Simulation summary

NaCd2InTe4 (space group I-42m, no. 121) | r²SCAN+rVV10 | G: 9 GPa | Young's modulus E: 24 GPa
Rb4SnO3 (space group Pbca, no. 61) | r²SCAN+rVV10 | G: 13 GPa | Young's modulus E: 33 GPa
Ba2GaGeP (space group P21/m) | r²SCAN | G: 13 GPa | Young's modulus E: 33 GPa
EuGa2Te4 (space group Cccm) | r²SCAN+rVV10 | G: 19 GPa | Young's modulus E: 48 GPa
SrAg2GeSe4 (space group I222, no. 23) | r²SCAN | G: 15 GPa | Young's modulus E: 40 GPa
Co2Ni5 (space group C2/c, no. 15) | r²SCAN | G: 90 GPa | Young's modulus E: 238 GPa
Co16Ru47Cu (space group Cm, no. 8) | r²SCAN | G: 154 GPa | Young's modulus E: 392 GPa
MgMn2SnO6 (space group R3, no. 146) | r²SCAN+U+rVV10 | G: 79 GPa | Young's modulus E: 206 GPa
NaSb(PO4)2 (space group R-3, no. 148) | r²SCAN+rVV10 | G: 33 GPa | Young's modulus E: 73 GPa
MoBe4 (space group I4/mmm, no. 139) | r²SCAN | G: 131 GPa | Young's modulus E: 313 GPa
Hf2AuN (space group P63/mmc, no. 194) | r²SCAN | G: 88 GPa | Young's modulus E: 230 GPa
AuAsI (space group Cmcm, no. 63) | r²SCAN+rVV10 | G: 9 GPa | Young's modulus E: 24 GPa
AuSi (space group Cmcm) | r²SCAN | G: 29 GPa | Young's modulus E: 77 GPa
spinel zinc thiochromite | r²SCAN | G: 47 GPa | Young's modulus E: 121 GPa
Zr5TaN6 (space group C2/m, no. 12) | r²SCAN | G: 155 GPa | Young's modulus E: 392 GPa
MgZnSnO4 (space group P4122) | r²SCAN | G: 75 GPa | Young's modulus E: 194 GPa